DFT results

Compound  Space group  Case  measured  Functional  Remark  Result
thortveitite-type indium germanate  -  Nb atom occupying an In lattice site (Nb_{In}), 1 out of 6  undoped In2Ge2O7 (C2/m): band gap 4.43 eV  HISS  doubtful: the moment doesn't fit the electron count, so bands are partly filled on this k-mesh  calculated largest Eg near the Fermi energy 3.889 eV; calculated electronic gap between occupied and empty levels 0.000 eV; total spin moment per cell 0.750 μB; largest single-site spin moment (m_max) 0.544 μB
platinum digermanide  #58  -  -  WC  -  near-Fermi-level density of states (DOS, window half-width ≈ 0.4 eV) 0.371 states/eV per atom